We ran SCAN+rVV10 on CuSnF6 (P-1) and found that its net magnetization is 0.1 μ_B/atom.
We ran AM05 on cubic AlPd₂V (#225) (in the unit cell of VNi₂Al) and found that its net magnetization is 0.0 μ_B/atom.